Computed values

* TaAs (I4₁md), free-standing 0.62 nm diameter [100] nanowire, 6 atoms per unit cell, composition Ta₃As₃: PBEsol + non-self-consistent spin-orbit coupling on rescaled r2SCAN geometries density of states at the Fermi level 0.758 states/(eV atom)
* amorphous solid Ir₂₀Si₈₀, liquid-quenched: PBEsol (remark: not fully relaxed; a learned potential made the glass) density of states at the Fermi level 0.26 states/(eV atom)